- tetragonal Ge₁₃C in I4̄m2: AM05 density of states within about 0.4 eV of the Fermi level 0.085 states/eV per atom
- orthorhombic ordered GeS₁.₅Te₀.₅ in Pmn2₁, in the Sn₂S₃Te lattice: rVV10 density of states within about 0.4 eV of the Fermi level 0.462 states/eV per atom